First-principles data

Crystal	Space group	Theory	Remark	Computed energy band gap [eV]	lab value
stannite CZGeS	I-42m, no. 121	HSE	-	1.64	band gap 2.25 eV (stannite, 300 K, direct)
GaSbO4	I41md	r²SCAN	-	1.73	-
Be2Sn3Se3S3Cl4	P2/m, no. 10	HSE	-	1.40	-
LuBiS3	Pnma, no. 62	r2SCAN+rVV10	-	2.24	-
K3DySc2O6	I-42d, no. 122	HSE	4f levels left out	4.89	-
In3TiSe3S2	P-3, no. 147	r2SCAN+rVV10	-	0.12	-
KNa11Rh6F36	P3	HSE	-	2.31	-
ThCuPO	P4/nmm	HSE	-	0.00	-
Li2BeC6H3	P-3c1, no. 165	HSE	-	0.00	-
pirquitasite (AZTS)	I-4, no. 82	HSE	-	1.64	-
Co3As	Cmcm, no. 63	r²SCAN	-	0.00	-
Bi2Sb3As3O12	Pc, no. 7	HSE	-	4.08	-
AgAlSeS	Pna21, no. 33	r2SCAN+rVV10	-	2.25	-
CsYMgSe3	Cmcm, no. 63	r2SCAN+rVV10	-	2.82	-
Na3Mg4CdOF11	Pm, no. 6	DD-r2SCANH with spin-orbit coupling	-	7.85	-
NbAsO5	P-1	HSE	-	3.84	-